First-principles data

r2SCAN with a full core hole predicts that an O atom (of a hydroxyl; neighbours Zn at 1.96 Å (which has 4 O), In at 2.21 Å (6 O), In at 2.39 Å (6 O); H at 1.009 Å; 1.01 Å from the defect) at interstitial H (charge +1; as a hydroxyl; nearest metals Zn at 2.4 Å, In at 2.6 Å, In at 2.7 Å, In at 2.8 Å and Zn at 2.8 Å) in a-InZnO (In:Zn = 5:1) (1 eV broadening, energy scale calibrated to ZnO's measured peak) (remark: not checked against measurements; a learned potential made the glass) has a peak cross-section of the O K-edge absorption (the only peak) of 1.37 Mb.
HSE06 ΔSCF on r2SCAN geometries gives Al on Zn's site next to Na on Zn's site in zinc-blende ZnS (F-43m) (charge 0, atom: Na with 4 S at 2.54 to 2.58 Å, part of the defect) (remark: such values missed their lab check, which had only other elements) a core-level Na 1s binding-energy shift (relative to Na on Zn's site at charge -1) of 0.48 eV.
r2SCAN on HSE06 geometries predicts that Ni on Al's site in alpha-Al2O3 (R-3c) (charge -2, spin 1/2, about C1 symmetry, nucleus: O with 3 Al at 1.78 to 1.86 Å and 1 Ni at 1.98 Å, 1.98 Å from the atom with the most spin) (remark: in a test radical the isotropic part was over 25% off the all-electron value) has an isotropic ¹⁷O hyperfine coupling a of -10.3 MHz and an axial ¹⁷O hyperfine coupling b (A∥ = a + 2b) of -2.97 MHz.
collision-limit rate theory on ωB97M-V//ωB97X-D3(BJ) predicts that the gas-phase formation of TaH$_2$F$_3$ and BH$_2$F from TaHF$_4$ and BH$_3$ via ligand exchange (remark: not checked against measurements; no saddle was found, and the real rate may be far lower; the pair may be trapped as a complex) has a log10 of an upper bound on the reaction probability per collision (100 °C, high-pressure limit) of -4.5, a log10 of an upper bound on the reaction probability per collision (200 °C, high-pressure limit) of -3.4, a log10 of an upper bound on the reaction probability per collision (300 °C, high-pressure limit) of -2.8 and a log10 of an upper bound on the reaction probability per collision (400 °C, high-pressure limit) of -2.3.
DD-PBE0 on HSE06 geometries predicts that the Si-F pair (Si$_{Hf}$–F$_{O}$) in ordered Hf$_{0.5}$Zr$_{0.5}$O$_2$ (#7) (polar orthorhombic phase, Hf and Zr in alternate (001) planes, charge 0, spin 1/2, on the O site with 2 Hf and 1 Zr at a mean 2.11 Å, about C1 symmetry, nucleus: Hf with 7 O at 2.03 to 2.26 Å, 3.39 Å from the atom with the most spin) (remark: this charge is never the stable one) has a net spin on the atom (in its Voronoi cell) of 0.009 electrons.
r²SCAN gives an O atom (bonded to 2 In and 2 Zn; 3.43 Å from the defect) at an O vacancy (charge 0; the missing O was bonded to 4 In; nearest metals In at 1.7 Å, In at 2.0 Å, In at 2.5 Å, In at 2.9 Å and Zn at 3.7 Å) in amorphous mixed oxide of indium, gallium and zinc in the atomic proportions 10:1:1 (remark: such values missed their lab check; a learned potential made the glass) a quadrupole coupling C_Q of ¹⁷O of 1.69 MHz and a field-gradient asymmetry η of 0.24.
PBEsol on HSE06 geometries gives the O-As pair (O$_{As}$–As$_{Ga}$) in GaAs (charge 0, spin 1/2, about C3v symmetry, nucleus: As with 3 As at 2.49 Å, part of the defect and with the most spin) (remark: this charge is never the stable one; the cell is far too small for this state) a quadrupole coupling eQVzz/h of ⁷⁵As of -113 MHz and a net spin on the atom (in its Voronoi cell) of 0.061 electrons.
r2SCAN+rVV10 predicts that a gain peak (mostly the antisymmetric C-H stretch of CH3 bonded to N; the 2nd highest in wavenumber of 5 such) in the infrared difference spectrum (after less before, reacting groups only, field normal to the surface, 20 cm-1 line width) of the step Hf(NMe2)4 → Hf(NMe2)3* + NMe2* on bare Al(111) surface (1.1 nm² cell) (remark: such values missed their lab check in r2SCAN+rVV10; the product may have lower forms) has a harmonic wavenumber of 3055 cm-1.
r²SCAN gives B diffusion along the coincidence interface of Mo(110) with Si-terminated 3C-SiC(111) (matched at 6:5 surface cells, rotated by 19.5°, SiC strained by 2.3% and 0.2%) (remark: this method missed its lab check; an idealized interface; some host atoms leave their sites in the lowest form) a migration barrier of the interstitial B (along [-111]) of 1.11 eV and a migration barrier of the interstitial B (along [1-12]) of 1.88 eV.
r²SCAN predicts that a Ga atom (bonded to 4 O; to 5 O without the defect; 2.41 Å from the defect) at an O vacancy with one H 2.2 Å away (charge -1; as H on metal; the missing O was bonded to 2 Ga and 1 Zn; the metals nearest to the vacant site are Ga at 1.2 Å, Zn at 1.9 Å, Ga at 2.4 Å, Ga at 2.7 Å and Zn at 3.1 Å) in a-GaZnO (Ga:Zn = 2:1) (remark: such values missed their lab check; a learned potential made the glass; metals trap two of the electrons) has a quadrupole coupling C_Q of ⁷¹Ga of 17.0 MHz and a field-gradient asymmetry η of 0.32.
r2SCAN+rVV10 predicts that the band of the symmetric N-H stretch of hydrogen-bonded NH2 bonded to Al (one mode per cell) at the reacting site before the step N-H* + N-Hf(NH2)3* → (N)2Hf(NH2)2* + NH3 (earlier: HfCl4 binds at N-H and loses Cl as HCl, then NH3 replaces the grafted group's Cl with NH2, releasing HCl (three times)) on AlN(10-10), with one NH2 on each top Al and one H on each top N (0.9 nm² cell) has a harmonic wavenumber of 3415 cm-1 and a harmonic wavenumber with D in place of H of 2475 cm-1.
DD-r2SCAN predicts that the Ti-Mg pair (Ti$_{Si}$–Mg$_{Si}$) in beta-Si$_3$N$_4$ (net spin 0 μB at charge 0 and 1 μB at charge -1, in a metastable form at charge -1) (remark: one vibration describes it poorly; the carrier changes its orbital on the way; from an extrapolated curve; such barriers missed their lab check, and real ones can be far lower) has a Marcus capture barrier (electron capture at charge 0) of 0.85 eV and a Marcus capture barrier (hole capture at charge -1) of 0.16 eV.
r2SCAN ΔSCF gives a Ga atom (neighbours O at 1.83, 1.84 and 1.86 Å; H at 1.61 Å; nearest metal Ga at 3.06 Å; 1.61 Å from the defect) at an O vacancy holding two H (charge +2; as one H on metal and a hydroxyl; the missing O was bonded to 2 In and 2 Ga; nearest metals Ga at 1.8 Å, Ga at 1.9 Å, In at 2.7 Å, In at 3.2 Å and Ga at 3.5 Å) in amorphous In-Ga oxide (In:Ga = 2:1) (remark: not checked against measurements; a learned potential made the glass; includes a lasting rearrangement of the glass; without the cell's charged background, about 0.2 eV higher per unit of positive charge) a core-level Ga 2p binding-energy shift (relative to its element's mean in the defect-free film) of 0.59 eV.
r²SCAN predicts that aluminum and chlorine co-doped monoclinic ZrO$_2$ (P21/c) with cation-site and anion-site dopant fractions of 3.12% and 1.56% respectively (stress-free, one quasi-random Zr31AlO63Cl cell) (remark: not checked against measurements) has a shortest edge of the pseudocubic cell of 5.163 Å, a middle edge of the pseudocubic cell of 5.205 Å and a longest edge of the pseudocubic cell of 5.367 Å.
harmonic transition-state theory on r2SCAN+rVV10//rev-vdW-DF2 gives the reaction Hf(HCl)(NH)Cl* → Hf(NH)Cl* + HCl* on Hf/N-terminated HfN(100) (remark: the same calculation in rev-vdW-DF2 missed its lab check on barriers; freeing the products takes more than this barrier; a reactant or product has no intact minimum; further bonds break past the saddle) a log10 of the forward rate constant in s⁻¹ (200 °C) of 10.0, a log10 of the forward rate constant in s⁻¹ (300 °C) of 10.4 and a log10 of the forward rate constant in s⁻¹ (400 °C) of 10.7.
rev-vdW-DF2 gives the reaction H2O* → OH* + H* on Ru(10-15) precovered with 5.9 C2H5 per nm² (1.35 nm² cell) (remark: not checked against measurements; the layer rearranges into a lower form than its reference; the layer has a lower arrangement that the search missed; the search may have missed a lower arrangement of the layer) a reaction energy (each species adsorbed separately) of -0.64 eV.